Calculated properties

Q: What does r²SCAN give for CaLu₄ON₄ (P4/nmm, No. 129)?
A: The density is 10.07 g/cm³, the energy above competing phases is 14 meV/atom and the cohesive energy is 6.42 eV/atom.